Calculated properties

Within DFT-r2SCAN, ScFeGeTe (P3m1) is found to have an energy of formation of -0.45 eV/atom.
SiTeSe (P21/m) was studied in rev-vdW-DF2, where its energy of formation equals -0.11 eV/atom.
Bi4O7 (P-1, #2) was studied in DFT-r2SCAN, where its energy of formation equals -1.20 eV/atom.
Cd3TeSe2 (Imm2, #44) was studied in r2SCAN+rVV10, where its energy of formation equals -0.65 eV/atom.